First-principles data

With LAK, we obtain for Zr2Ti2Mn3Rh (P4mm, No. 99) (m/n superlattice, m = 2, n = 2) (remark: doubtful) a calculated Eg of 0.0 eV. Calculations on SrAgIn2Sn (I4mm, No. 107) with GGA-PBEsol yield a DOS within ~0.4 eV of EF of 0.257 states/eV per atom. With r²SCAN+D3(BJ), we obtain for ZrI2Cl (Ama2, No. 40) an a of 6.338 Å, a length of lattice vector b of 7.284 Å, a cell length c of 12.38 Å, a density of 4.422 g cm⁻³, a mean NN distance of 2.735 Å and an average bond length from Zr to its 8 closest atoms of 2.884 Å. With HSE, we obtain for HfTaSi (Ima2) a calculated Eg of 0.0 eV. With r²SCAN, we obtain for W2CoIr (Pmma, No. 51) (m/n superlattice, m = 1, n = 1) a cell volume per atom of 14 Å³/atom. With vdW-DF3-opt1, we obtain for InS (indium monosulfide) (Pnnm, No. 58) (remark: doubtful: it relaxed to a cell whose proportions differ from the given one's by over 8%) a formation enthalpy of -0.6 eV atom⁻¹. Measurements on it find a formation enthalpy of -138.1 kJ/mol, or -0.7157 eV/atom (298.15 K). With SevenNet-0 (machine-learned potential), we obtain for NbVFe (P4/mmm, No. 123) (m/n superlattice, m = 1, n = 1) a formation enthalpy of -0.1 eV atom⁻¹. Calculations on Hf2Ru2SiGe (P-6m2, No. 187) (m/n superlattice, m = 2, n = 2) with MS-B86bl yield a cell volume per atom of 16 Å³/atom. Calculations on cadmium silicon phosphide chalcopyrite with vdW-DF-C09 yield a calculated Eg of 1.3 eV. When it is measured, the band gap is 2.2 eV. With r²SCAN, we obtain for Sr2AgHgBi2 (P3m1) (2 + 2 superlattice) a bulk modulus K of 37 GPa. With WC, we obtain for MoFeIr2 (P4/mmm, No. 123) a DOS within ~0.4 eV of EF of 0.847 states/eV per atom. With GGA-PBEsol, we obtain for CaLaCuSe3 (P2_1/m, No. 11) (remark: doubtful) a hole eff. mass (directional harmonic avg.) of 0.939 m0. With r²SCAN, we obtain for Cr2Co (Fd-3m) a calculated Eg of 0.0 eV. Calculations on YGe2 (P6/mmm, No. 191) with DFT-LDA yield a cell volume per atom of 20 Å³/atom. Calculations on Mg2TiVIr2Zn2 (Pmn2_1, No. 31) (m/n superlattice, m = 2, n = 2) with r²SCAN yield a density of 9.363 g cm⁻³, a mean NN distance of 2.636 Å, an a of 4.363 Å, a length of lattice vector b of 8.735 Å, a cell length c of 6.166 Å and an average bond length from Ti to its 8 closest atoms of 2.703 Å. Calculations on Nb5Mn (Cmmm, No. 65) with MS-PBEl yield a DOS within ~0.4 eV of EF of 0.993 states/eV per atom.